When tetragonal Co$_3$ZnAl$_4$ intermetallic (space group P4/mmm) is calculated with r²SCAN, the formation energy is -0.4 eV per atom.
When tetragonal CuFeAlO$_4$ (copper iron aluminum oxide) (space group P4$_1$22) is calculated with r2SCAN+U, the formation energy is -2.0 eV per atom.
When orthorhombic CoInO$_3$ (cobalt indium oxide) (space group Pnma) is calculated with r2SCAN+U, the formation energy is -1.5 eV per atom.
When LaY2Pt (space group Pnma) is calculated with r²SCAN, the formation energy is -0.7 eV per atom.
When tetragonal TmCoGa$_5$ intermetallic (space group P4/mmm) is calculated with r²SCAN, the formation energy is -0.5 eV per atom.
We ran r²SCAN on AuIn3Sn (space group C2/m) and found that its formation energy is -0.1 eV per atom.
When tetragonal Rb$_3$Cu$_2$Br$_2$Cl$_5$ (space group I4/mmm) is calculated with r2SCAN+rVV10, the formation energy is -1.5 eV per atom.
We ran r2SCAN+rVV10 on monoclinic Ba$_2$SrSn$_2$As$_4$ (barium strontium tin arsenide) (space group C2/m) and found that its formation energy is -0.9 eV per atom.
When monoclinic TlCuHgBr$_4$ (thallium copper mercury bromide) (space group P2$_1$/m) is calculated with r2SCAN+rVV10, the formation energy is -0.6 eV per atom.
We ran r2SCAN+U on monoclinic KMo$_3$O$_6$(PO$_4$)$_2$ (space group P2$_1$/m) and found that its formation energy is -2.2 eV per atom.
We ran r²SCAN on orthorhombic LiBa$_4$Y$_2$Cu$_5$O$_{14}$ (space group Fmm2) and found that its formation energy is -2.1 eV per atom.
We ran r²SCAN on Sc6GeAs3S2 (space group C2/m) and found that its formation energy is -1.7 eV per atom.
When triclinic Sr$_4$Nb$_3$O$_{10}$(PO$_4$) (space group P1) is calculated with r²SCAN, the formation energy is -3.1 eV per atom.
We ran r²SCAN on tetragonal ZrMnPt$_2$ intermetallic (space group I$\bar{4}$m2) and found that its formation energy is -0.9 eV per atom.
When trigonal RbPbPrBr$_6$ (rubidium lead praseodymium bromide) (space group P$\bar{3}$1c) is calculated with r2SCAN+rVV10, the formation energy is -1.7 eV per atom.
When ScHf5Co6 (space group Immm) is calculated with r²SCAN, the formation energy is -0.4 eV per atom.
When LaSc2MgAu4 (space group R-3m) is calculated with r²SCAN, the formation energy is -0.8 eV per atom.
We ran r²SCAN on Fe6Si2B (space group P-62m) and found that its formation energy is -0.3 eV per atom.
We ran r²SCAN on Fe4CoNi (space group C2/m) and found that its formation energy is -0.1 eV per atom.
When orthorhombic GeP$_2$ (space group Pbam) is calculated with r2SCAN+rVV10, the formation energy is 0.0 eV per atom.
We ran r²SCAN on orthorhombic K$_2$U$_7$O$_{22}$ (potassium uranium oxide) (space group Pbam) and found that its formation energy is -3.2 eV per atom.
We ran r²SCAN on orthorhombic CaNiSb (calcium nickel antimonide) (space group Pnma) and found that its formation energy is -0.7 eV per atom.
When MnSc2TiO6 (space group P21/c) is calculated with r2SCAN+U, the formation energy is -3.3 eV per atom.
We ran r²SCAN on orthorhombic Ca$_2$Rh$_4$IrB$_4$ (calcium rhodium iridium boride) (space group Fmmm) and found that its formation energy is -0.7 eV per atom.